First-principles data

| formula | system | functional | remark | Zr 3d5/2 BE shift from the substrate signal [eV] | initial-state contribution to the substrate-referenced zirconium 3d5/2 binding-energy shift [eV] | Zr 3d5/2 XPS shift due to final-state effects, measured from the substrate's own peak [eV] |
|---|---|---|---|---|---|---|
| hydroxylated m-ZrO<sub>2</sub>(-111) slab with 4.5 bridge-bonded OH per nm² of surface | surface Zr atom (bonded to 6 O, and to F of the adsorbate; 1.5 Å below the adsorbate-free surface's top heavy atom; one of 2 alike) beside intact adsorbed SiF4, surface coverage 0.75 nm⁻² | r2SCAN ΔSCF on r2SCAN+rVV10 geometries | its lab check passed, but had no case like this; a bond of the surface opens; less sure for a transition metal in a compound | 0.20 | 0.07 | 0.13 |